Simulation summary

Calculations on rhombohedral ordered Mg0.5Zn0.5HfPt2 (R-3m, No. 166) (uniaxial [0001] strain of +1.2%) with r2SCAN yield a mean transverse strain of -0.439 %.
Calculations on 6H-Ba4Ta2O9 (P63/m, No. 176) (uniaxial [1-100] strain of -1.2%) with r2SCAN yield a mean transverse strain of 0.407 %.
Calculations on trigonal Nb3Mn5Co3Zn (P3m1, No. 156) (uniaxial [0001] strain of +1.5%) with PBEsol yield a mean transverse strain of -0.446 %.
With r2SCAN, we obtain for tetragonal Cu2ZnGaTe4 (I-4, No. 82) (uniaxial [100] strain of -0.5%) a mean transverse strain of 0.160 %.
With r2SCAN, we obtain for Zr6N (P-31m) (+1% uniaxial strain along [11-20]) a mean transverse strain of -0.267 %.
With HSE06, we obtain for trigonal Ca2H3Br (P-3m1, No. 164) (uniaxial [0001] strain of +0.8%) a mean transverse strain of -0.108 %.
Calculations on Zr3TiC2Sn2 (P3m1) (+2.4% uniaxial strain along [11-20]) with r2SCAN yield a mean transverse strain of -0.558 %.
With r2SCAN, we obtain for stannite copper cadmium germanium selenide (uniaxial [110] strain of -1.2%) a mean transverse strain of 0.398 %.
Calculations on high quartz (silica) (uniaxial [0001] strain of -1.2%) with HSE06 yield a mean transverse strain of 0.491 %.
With r2SCAN, we obtain for trigonal V2PdAuS4 (P312, No. 149) (uniaxial [0001] strain of +0.5%) a mean transverse strain of -0.178 %.
Calculations on trigonal GeSi3C3Sn (P3m1, No. 156) (uniaxial [0001] strain of -1%) with r2SCAN yield a mean transverse strain of 0.175 %.
With r2SCAN, we obtain for Hf6PtAl2 (P-62m) (+1.6% uniaxial strain along [1-100]) a mean transverse strain of -0.476 %.
With r2SCAN, we obtain for Ti2PtCuAl2 (P-6m2) (-0.8% uniaxial strain along [1-100]) a mean transverse strain of 0.277 %.
With r2SCAN+D3(BJ), we obtain for trigonal ordered In0.625Ga0.375Se (P3m1, No. 156) (uniaxial [11-20] strain of +1%) a mean transverse strain of -0.264 %.
With r2SCAN, we obtain for trigonal ordered Sr0.5Ca0.5CuAs (P-3m1, No. 164) (uniaxial [0001] strain of -0.75%) a mean transverse strain of 0.117 %.
Calculations on Zr2Ta3Cr (R-3m) (+1.2% uniaxial strain along [1-100]) with r2SCAN yield a mean transverse strain of -0.400 %.